DFT results

Crystal & Symmetry & System & Theory & Remark & Result \\
\hline
rearranged form of bare monoclinic HfO2(001), then modified (added HCl: 5.7 per nm²) & - & recoil ejection of HfCl from the surface, outward normal recoil of the whole HfCl group, 5 Hf-O and 1 Hf-Cl bonds to the surface, Hf 2.21 Å below the highest atom, 1.06 nm² cell at 0 K & r²SCAN molecular dynamics & not checked against measurements & outward kinetic energy left to the HfCl2(OH)2 once it has escaped (estimated after a recoil of 17.34 eV) 4.64 eV; outward kinetic energy left to the HfCl2(OH)2 once it has escaped (estimated after a recoil of 28.9 eV) 16.04 eV \\
a-InGaZnO (In:Ga:Zn = 1:4:1) & - & Ga atom (neighbours O at 1.93, 1.99, 2.03 and 2.05 Å; H at 1.82 Å; nearest metal Ga at 2.97 Å; 1.67 Å from the defect) at an O vacancy holding one H (charge 0; as H on metal; the missing O was bonded to 2 Ga; nearest metals Ga at 1.7 Å, Ga at 2.1 Å, Ga at 2.7 Å, Zn at 2.8 Å and Zn at 3.1 Å) & r2SCAN meta-GGA & not checked against measurements; a learned potential made the glass; it may ionize in a larger cell; this method's Ga and In couplings were 30 to 70% too small in two measured radicals; the isotropic part lacks core polarization; this form is never the stable one in HSE06 & isotropic ⁶⁹Ga hyperfine coupling 827 MHz; principal ⁶⁹Ga hyperfine value (smallest in size) 791 MHz; principal ⁶⁹Ga hyperfine value (middle in size) 798 MHz; principal ⁶⁹Ga hyperfine value (largest in size) 894 MHz \\
4H-SiC & - & vanadium-on-Si substitution next to a F-on-C substitution, 4H polytype, charge 0, spin 1, on the hexagonal site of Si and the quasi-cubic site of C, about Cs symmetry, nucleus: Si with 4 C at 1.87 to 1.90 Å, 3.16 Å from the atom with the most spin, mean of 2 alike & PBEsol on HSE06 geometries & - & net spin on the atom (in its Voronoi cell) 0.009 electrons \\
β-Si$_3$N$_4$ & P6$_3$/m & point defect $\mathrm{Bi_{Si}}$, charge -2, spin 1/2, about Cs symmetry, nucleus: Si with 4 N at 1.67 to 1.78 Å, 3.46 Å from the atom with the most spin, mean of 2 alike & DD-PBE0 on HSE06 geometries & - & net spin on the atom (in its Voronoi cell) 0.006 electrons \\